Q: What does r²SCAN on r²SCAN+rVV10 geometries give for an F atom (bonded to B; one of 3 alike) of intact adsorbed BF3 on trimethylsilylated α-cristobalite SiO2(101) (2.4 OSiMe3/nm², 2.4 OH/nm²) (θ = 0.61 nm⁻²) (remark: one of several forms of this termination)?
A: The Bader effective charge of fluorine in the ground state is -0.84 e, the Bader charge on F in the core-hole state, including the charge of the hole is -0.01 e, the number of electrons gained by the adsorbate on core-hole formation from Bader analysis, which overestimates the charge transfer is 0.10 and the spread of initial-state F 1s binding-energy shifts over like sites (maximum minus minimum) is 0.17 eV.

Q: What does r²SCAN on r²SCAN+rVV10 geometries give for an F atom (bonded to Xe, and to Al of the surface) of intact adsorbed XeF2 on amorphous Al2O3 with 7.2 F per nm² (coverage 0.90 per nm²) (remark: one small patch, and a learned potential made the glass; the surface is metastable, as it has a lower form; at best metastable, as a reacted form is lower)?
A: The Bader effective charge of fluorine in the ground state is -0.72 e.

Q: What does r²SCAN on r²SCAN+rVV10 geometries give for an F atom (bonded to Mo; 3.4 Å above the adsorbate-free surface's top heavy atom) of intact adsorbed MoF6 on distorted, bare (100) slab of cubic TaN (θ = 0.65 nm⁻²) (remark: the thin slab distorts; the surface is metastable, as it has a lower form; at best metastable, as a reacted form is lower)?
A: The Bader effective charge of fluorine in the ground state is -0.63 e, the Bader charge on F in the core-hole state, including the charge of the hole is 0.02 e and the number of electrons gained by the adsorbate on core-hole formation from Bader analysis, which overestimates the charge transfer is 0.76.

Q: What does r²SCAN on r²SCAN+rVV10 geometries give for a surface F atom (bonded to 2 In; 0.5 Å below the surface's top heavy atom; one of 9 alike) of fluorinated bixbyite In2O3(111) surface (10.1 F/nm²) (remark: one of several forms of this termination)?
A: The Bader effective charge of fluorine in the ground state is -0.74 e, the Bader charge on F in the core-hole state, including the charge of the hole is -0.01 e and the spread of initial-state F 1s binding-energy shifts over like sites (maximum minus minimum) is 0.99 eV.

Q: What does r2SCAN meta-GGA give for F on O's site next to Mg on Ti's site in anatase TiO2 (space group I41/amd) (charge -1, atom: F with 2 Ti at 2.07 Å, 1 Mg at 2.09 Å and 2 O at 2.52 to 2.53 Å, part of the defect)?
A: The ground-state partial charge on fluorine from Bader analysis is -0.80 e.

Q: What does r²SCAN on r²SCAN+rVV10 geometries give for a surface F atom (bonded to 2 Zn; 0.6 Å below the surface's top heavy atom; one of 4 alike) of fluorinated wurtzite ZnO(10-10), with 11.9 F per nm² (remark: the surface is metastable, as it has a lower form)?
A: The Bader effective charge of fluorine in the ground state is -0.74 e and the Bader charge on F in the core-hole state, including the charge of the hole is -0.01 e.

Q: What does r2SCAN meta-GGA give for Al on Ga's site next to interstitial F in wurtzite GaN (space group P63mc) (charge +1, atom: F with 1 N at 1.54 Å and 1 Al at 1.79 Å, part of the defect)?
A: The ground-state partial charge on fluorine from Bader analysis is -0.61 e.

Task: estimate the r²SCAN on r²SCAN+rVV10 geometries result for an F atom (in C4F6; bonded to C; F-C 1.34 Å; one of 3 alike) of reacted hexafluorobutadiene (inserted into a surface Ge-Si bond) on Si0.5Ge0.5(100)-(2×1), with one H on each dimer atom (coverage 0.82 per nm²) (remark: one random arrangement of the alloy; other products may be lower).
Answer: Bader effective charge of fluorine in the ground state -0.65 e, Bader charge on F in the core-hole state, including the charge of the hole 0.06 e, number of electrons gained by the adsorbate on core-hole formation from Bader analysis, which overestimates the charge transfer 0.26 and spread of initial-state F 1s binding-energy shifts over like sites (maximum minus minimum) 0.14 eV

Task: estimate the r2SCAN meta-GGA result for F interstitial at the (111) intrinsic stacking fault in cubic rhodium (Rh) (space group Fm-3m).
Answer: net atomic charge of F from Bader analysis, lowest-energy site in the fault -0.66 e, nearest-neighbor distance of F at the most stable fault site 1.992 Å, Bader charge of F far from the fault -0.65 e, shortest bond length of F in the bulk-like region away from the fault 1.992 Å and relaxation volume Ω_rel in the bulk-like region distant from the fault 14.8 Å^3

Task: estimate the r²SCAN on r²SCAN+rVV10 geometries result for an F atom (bonded to W, and to Si of the surface; F-W 2.25 Å, F-surface Si 1.68 Å) of intact adsorbed WF6 on clean NiSi(010) (Pnma setting, b the shortest axis) (θ = 0.89 nm⁻²) (remark: the thin slab distorts; the surface is metastable, as it has a lower form; partly dissociated, with a bond stretched by over 18%; at best metastable, as a reacted form is lower).
Answer: Bader effective charge of fluorine in the ground state -0.86 e, Bader charge on F in the core-hole state, including the charge of the hole -0.11 e and number of electrons gained by the adsorbate on core-hole formation from Bader analysis, which overestimates the charge transfer 0.49

Q: What does r²SCAN on r²SCAN+rVV10 geometries give for an F atom (bonded to Hf of the surface) of reacted HF (split into F (on Hf) and H (on O)) on monoclinic HfO2(001) after fluorination, with 7.6 F atoms/nm² in bridge sites (θ = 0.95 nm⁻²) (remark: one of several forms of this termination; the surface is metastable, as it has a lower form; other products may be lower)?
A: The Bader effective charge of fluorine in the ground state is -0.70 e, the Bader charge on F in the core-hole state, including the charge of the hole is 0.04 e and the number of electrons gained by the adsorbate on core-hole formation from Bader analysis, which overestimates the charge transfer is 0.26.

Q: What does r2SCAN meta-GGA give for a fluorine interstitial (F_i) in cubic cobalt aluminide (CoAl) (space group Pm-3m) (lowest-energy site, F coordinated by 2 Al and 2 Co) (remark: run without spin, though r2SCAN would give the crystal moments)?
A: The net Bader charge of fluorine is -0.97 e and the volume of the F atom's Bader basin is 8.0 Å^3.